Computed values

When tetragonal CuZn7C2 (space group P4/mmm) is calculated with DFT (PBE) (remark: doubtful: it includes the strain energy of another functional's geometry), the formation energy is 0.6 eV atom⁻¹.
We ran DFT (r2SCAN) on Ti3VO8 (space group P63mc) (remark: doubtful: it includes the strain energy of another functional's geometry) and found that its formation energy is -3.1 eV atom⁻¹.
When RuCo2IrSi8 (space group Pmmm) is calculated with MACE-MPA-0 (machine-learned potential), the formation energy is -0.4 eV atom⁻¹.
When hexagonal ordered W0.25Mo0.75S2 (space group P-6m2) is calculated with DFT-LDA (remark: doubtful: it includes the strain energy of another functional's geometry), the formation energy is -1.1 eV atom⁻¹.
When rhombohedral Ge5Si9 (space group R3m) is calculated with DFT (PBE), the formation energy is 0.0 eV atom⁻¹.
When monoclinic ordered NaTa0.5Nb0.5As2 (space group C2/m) is calculated with PET-OMat-S (machine-learned potential) (remark: doubtful: it relaxed to a cell whose proportions differ from the given one's by over 8%), the formation energy is -0.4 eV atom⁻¹.
When Ga4Al3Sb7 (space group R3m) is calculated with DFT (PBEsol), the formation energy is -0.1 eV atom⁻¹.
We ran SCAN on Cu3Ag3Sn2 (space group Pm) (remark: doubtful: it includes the strain energy of another functional's geometry) and found that its formation energy is 0.2 eV atom⁻¹.